Calculated properties

Compound	Space group	Case	Method	Remark	Result	experimental value
Zr4Ta4Se3S	No. 107	lattice parameters set to Ti4Ta4Se3S values	r²SCAN+D3(BJ)	-	average nearest-neighbor distance 2.639 Å; mean first-shell distance at the Zr site 2.891 Å	-
TeBiBr	No. 156	-	rev-vdW-DF2	-	mean atomic volume 35.0 Å³ per atom	-
In5AsSb4	No. 82	-	SevenNet-0 (machine-learned potential)	-	lowest zone-centre optic mode frequency (negative when imaginary) 48.17 cm^-1	-
InAs	No. 129	-	vdW-DF-cx	-	⟨vF⟩ 5.198 10⁵ m/s	-
ScIn2N3	P-3m1	-1.5% biaxial strain in the (0001) plane	SevenNet-0 (machine-learned potential)	-	mean atomic volume 12.3 Å³ per atom	-
CaNb2O6	C2/m	+1% biaxial strain in the (001) plane, other dimensions held	DFT (PBEsol)	-	ε(0) 17.3	unstrained CaNb2O6 (Pbcn): static permittivity = 22.8 (298 K, component 11, at 5-500 kHz)
Ba4Hf3ZrO12	P4/mmm	-	hybrid DFT (HSE06)	-	theoretical minimum direct band gap 5.047 eV	-
Rb2ZnCl2Br2	No. 139	-	DFT (PBEsol)	-	mean atomic volume 29.4 Å³ per atom	-
Ba2P	No. 58	-	DFT (PBEsol)	-	calculated density 3.837 g/cm3; average nearest-neighbor distance 3.157 Å; a-axis length 7.552 Å; unit-cell parameter b 7.581 Å; lattice constant c 4.620 Å; average Ba-site bond length (3 nearest neighbors) 3.171 Å	-
TaPt2SSe5	P3m1	at 3 GPa	HISS+SOC	-	theoretical energy band gap 0.00 eV	-
EuAgSn3	No. 107	-	PET-OMat-S (machine-learned potential)	-	mean atomic volume 28.3 Å³ per atom	-
antifluorite Na2Se	Fm-3m	-	DFT (PBEsol)	-	GH 15.15 GPa; aggregate Young's modulus Y (VRH) 37.83 GPa; elastic stiffness constant C11 45.58 GPa; elastic stiffness constant C12 14.81 GPa; elastic stiffness constant C44 15.00 GPa; highest Gamma-point phonon wavenumber of the calculated cell 224.6 cm^-1	-
Sc3CoAl3Ge2	No. 189	biaxially strained by +0.5% in the (10-10) plane	DFT (PBEsol)	-	mean density of states in a window of roughly ±0.2 eV centred on EF 0.317 states/eV per atom; strain energy 0.624 meV atom⁻¹; half-trace of the in-plane stress tensor (compression negative) 1.177 GPa	-
KLaTi2O6	No. 12	-1% [010] uniaxial strain	DFT (PBEsol)	-	strain energy 0.789 meV atom⁻¹; tension-positive uniaxial stress -1.522 GPa	-
Ag2CdGeSe4	No. 82	-	DFT (r2SCAN)	-	calculated density 5.617 g/cm3; average nearest-neighbor distance 2.485 Å; a-axis length 6.061 Å; lattice constant c 11.53 Å; average distance between Ag and its 4 nearest neighbours 2.658 Å	-
Al3N2As	No. 119	-	hybrid DFT (HSE06)	doubtful	theoretical minimum direct band gap 0.830 eV	-